First-principles data

Q: What does mBEEF give for ZnCuPdLa [R3m]?
A: The calculated bandgap is 0.00 eV.

Task: estimate the DFT (LDA) result for CrTiSb [Pnma].
Answer: D(E) averaged from about 0.4 eV below to about 0.4 eV above E_F 1.001 states/eV per atom and largest atomic spin magnetic moment 1.314 μB

Task: estimate the vdW-DF-C09 result for Ga₄C₃ [R-3m] (remark: doubtful: it includes the strain energy of another functional's geometry).
Answer: ΔH_f 0.53 eV/atom

Q: What does PBE0 give for RhLiSe₂ [P-3m1]?
A: The calculated bandgap is 1.99 eV.

Task: estimate the DFT (r2SCAN) result for Zn₂Hg₂CdSe₅ [R3m] (R3m ordering, 12% unlike pairs) (remark: doubtful: the gap is so narrow that the bands may be inverted).
Answer: hole conductivity effective mass (directional harmonic mean) 0.125 m_0

Q: What does PET-OMat-S (machine-learned potential) give for Al₅NiCu₄ [P4/mmm]?
A: The G_H is 27.69 GPa, the Young's modulus (Voigt–Reuss–Hill average) is 77.24 GPa, the c11 is 144.5 GPa, the c12 is 121.9 GPa, the c13 is 121.1 GPa and the c33 is 118.9 GPa.

Q: What does HSE12s give for hexagonal uranous-uranic oxide (initial symmetry P-62m) (remark: doubtful: it includes the strain energy of another functional's geometry)?
A: The relative energy E_rel (reference: Cmmm structure) is 74.53 meV atom⁻¹.

Task: estimate the DFT-PBEsol result for CdCu₂SiS₄ [Pmn2₁] (at 2.5 gigapascals).
Answer: calculated direct gap E_g,dir 1.198 eV
As measured, CdCu2SiS4 (orthorhombic, Pmn21) at ambient pressure has a band gap of 2.45 eV.

Q: What does hybrid DFT (HSE06) give for Ga₄C₂SSe [I-4]?
A: The ΔH_f is -0.20 eV/atom.

Task: estimate the DFT (r2SCAN) result for MoSi₄C₅ [R3m].
Answer: a-axis lattice constant 3.091 Å, unit-cell parameter c 39.30 Å, density 4.110 g/cm³, mean distance to the closest neighbouring atom 1.899 Å, shortest Si nearest-neighbour distance 1.883 Å and maximum first-shell Si–neighbour separation r_max 1.913 Å

Task: estimate the DFT (r2SCAN) result for IrAl₃Mo₁₂ [Fm-3].
Answer: density 9.688 g/cm³, mean distance to the closest neighbouring atom 2.538 Å, a-axis lattice constant 9.922 Å and ⟨d_NN⟩ (Al site, 12-fold coordination) 2.771 Å

Task: estimate the hybrid DFT (HSE06) result for disodium hexafluoroiridate (Na₂IrF₆) [P-31m] (+0.5% (0001) biaxial strain).
Answer: ε_⊥ (normal to the (0001) plane) -0.498 %